Computed values

According to transition-state theory on rev-vdW-DF2//r2SCAN+rVV10, the reaction HfCl4 → HfCl3* + Cl* at a full inhibitor layer of phenylphosphonic acid (bound by PhPO3H2 + OH* → PC6H5O3* + H* + H2O; 3.3 per nm²), less one molecule per cell, on amorphous HfO2 with 6.7 OH per nm² (1.19 nm² cell, gas at 10 Pa) (remark: not checked against measurements; one patch of a glass that a learned potential made; with estimated vibrations) has a log10 k_fwd (k_fwd in s⁻¹, adsorbed reactant) at 250 °C of 3.0.

According to r2SCAN+rVV10, H2O adsorbed on a full inhibitor layer of butyl(dimethylamino)dimethylsilane (bound by SiMe2(nBu)(NMe2) → SiC8H20N* + ½ H2; 1.9 per nm²) on bare ruthenium(0001) (1.57 nm² periodic slab model) (remark: this method missed its lab check on layers' densities and losses) has an energy change on adsorption of the intact molecule (negative if bound) of -0.43 eV.

According to transition-state theory on r2SCAN+rVV10, the reaction MoOF4 → MoOF4* (between the inhibitors) at a full inhibitor layer of butanethiol (bound by BuSH → C4H9S* + ½ H2; 6.1 per nm²), less one molecule per cell, on bare tungsten(110) (supercell area 1.48 nm², p_gas = 10 Pa) (remark: not checked against measurements; from a constrained structure, not a true saddle; the adsorbed precursor is ionized, so this holds only at about one per cell; the reference layer relaxed to a lower form; the top may be a constrained point on the way into the layer; with estimated vibrations) has a log10 of the net rate per site in s⁻¹ at 250 °C, ignoring competing reactions of 4.2, a log10 of the net rate per site in s⁻¹ at 400 °C, ignoring competing reactions of 4.2 and a log10 of the net rate per site in s⁻¹ at 550 °C, ignoring competing reactions of 3.8.

According to optB88-vdW//r2SCAN+rVV10, (1-ethyl-1,4-cyclohexadiene)(ethylbenzene)ruthenium adsorbed on a full inhibitor layer of acetylacetone (enol) (bound by Hacac → C5H7O2* + ½ H2; 2.7 per nm²) on bare Cu(111) (1.48 nm² cell) (remark: not checked against measurements) has an energy change on adsorption of the intact molecule (negative if bound) of -0.96 eV.

At the transition-state theory on optB88-vdW//r2SCAN+rVV10 level, the reaction O-H* + Si(OH)(OtBu)3 → O-Si(OH)(OtBu)2* + tBuOH (Si(OH)(OtBu)3 = tris(tert-butoxy)(hydroxy)silane) at a full inhibitor layer of (dimethylamino)trimethylsilane (bound by SiMe3(NMe2) + H* → SiC3H9* + C2H7N; 0.7 per nm²) on methylated amorphous SiO2 (a model of SiOCH), with 2.8 Si-CH3 and 1.4 OH per nm² (1.45 nm² cell, gas at 10 Pa) (remark: not checked against measurements; one patch of a glass that a learned potential made; the slab may have a lower form; with estimated vibrations) shows a log10 k_fwd (k_fwd in s⁻¹, adsorbed reactant) at 250 °C of -7.5.

At the rev-vdW-DF2//r2SCAN+rVV10 level, the reaction Ru(chd)(CO)2* + H2 → RuH(chd)(CO)2* + H* (with that H on an atom that held the fragment) on TiN(111), with a full layer of O in the places of the next N, and H on one O in three, carrying the product of Ru(chd)(CO)3 → Ru(chd)(CO)2* + CO (0.93 nm² periodic slab model) (remark: not checked against measurements) shows an activation energy Ea referenced to the adsorbed state of 0.52 eV, a transition-state energy referenced to the reactants at infinite separation of 0.40 eV and a largest barrier from a minimum on the path itself of 0.62 eV.